Calculated properties

formula & space group & system & expt. & theory & K0 [GPa] \\
\hline
zinc-blende BP & F-43m & at 20 GPa & BP (zincblende, F-43m) at ambient pressure: bulk modulus = 170 GPa & DFT (PBEsol) & 240 \\